First-principles data

At the LAK on r2SCAN geometries level, an O atom (bonded to 3 In and 1 Zn; 3.31 Å from the defect) at an O vacancy holding two H (charge +2; as one H on metal and a hydroxyl; the missing O was bonded to 1 In, 1 Ga and 1 Zn; nearest metals Ga at 1.6 Å, Zn at 2.0 Å, Zn at 3.0 Å, In at 3.0 Å and In at 3.6 Å) in InGaZnO₄ in a low-density amorphous state at 5.24 g/cm³ (remark: such values missed their lab check; a learned potential made the glass) shows a quadrupole coupling C_Q of ¹⁷O of 2.46 MHz.